revPBE run on Ta2O5 in Pmmn, (100) surface, 9.7 Å film finished: E_vac − E_VBM = 6.03 eV
DFT-PBE run on Ga2AlP2Sb, (11-20) film, about 8 Å thick (on the ordered crystal's own axes), with As for the outermost Sb finished: E_vac − E_VBM = 5.02 eV
DFT-PBEsol run on ordered Ge0.5Si0.5O2(010) slab in Cmmm, #65, 6.1 Å film finished: E_vac − E_VBM = 8.00 eV
DFT-PBE run on SnHf2S3O3, nanosheet (remark: doubtful) finished: E_vac − E_VBM = 5.90 eV
PBE+D3(BJ) run on ordered In0.5Ga0.5N(100) slab in Pmn21, #31, 6.8 Å film finished: E_vac − E_VBM = 5.55 eV
HSEsol run on SnTiSr2O6(100) slab in I4/m, #87, 5.6 Å film finished: E_vac − E_VBM = 6.55 eV
PBE+D3(BJ) run on Sb2S3 in C2/m, #12, nanosheet, 1 layer finished: E_vac − E_VBM = 6.08 eV
DFT-PBE run on Mo2WS6 in Cm, #8, nanosheet, 1 layer finished: E_vac − E_VBM = 5.77 eV
PBE+D3(BJ) run on Cd2AsCl in R3m, (11-20) surface, 4.4 Å film finished: E_vac − E_VBM = 5.47 eV
DFT-PBE run on AuTeI in P21/c, (001) surface, 10.7 Å film finished: E_vac − E_VBM = 5.67 eV
DFT-PBE run on ordered GaP0.4As0.4Sb0.2(100) slab in I-4m2, #119, 8.0 Å film finished: E_vac − E_VBM = 4.62 eV
DFT-PBEsol run on BiNbLi2O6(11-20) slab in R-3, #148, 10.4 Å film finished: E_vac − E_VBM = 7.17 eV
DFT-PBE run on Ga3AlAs3Sb in P3m1, (11-20) surface, 8.3 Å film finished: E_vac − E_VBM = 5.07 eV
DFT (r2SCAN) run on SrH2, thin film exposing the (111) face, about 10 Å thick, with Br for the outermost H finished: E_vac − E_VBM = 7.02 eV
DFT-PBE run on hexagonal WO3(11-20) slab in P6/mmm, #191, 12.3 Å film finished: E_vac − E_VBM = 6.97 eV
hybrid DFT (HSE06) run on ordered K0.8Na0.2Cl(100) slab in C2/m, #12, 19.1 Å film finished: E_vac − E_VBM = 5.76 eV